compound & symmetry & case & theory & remark & surface energy [J/m²] \\
\hline
Pt$_5$Zn & P4/mmm & (101) surface plane, 10.7 Å thin film & HSE06 & doubtful: it includes the strain energy of another functional's geometry & 1.66 \\
Na2Li2SrP2 & R-3m & (11-20) surface, 11.1 Å film & SevenNet-l3i5 (machine-learned potential) & - & 0.57 \\
La$_3$ZnIn$_2$ & P$\bar{3}$m1 & (10$\bar{1}$0) surface plane, 9.4 Å thin film & PBEsol & - & 0.90 \\
CoNiGe & P$\bar{6}$2m & (10$\bar{1}$0) surface plane, 22.8 Å thin film & r²SCAN & - & 1.18 \\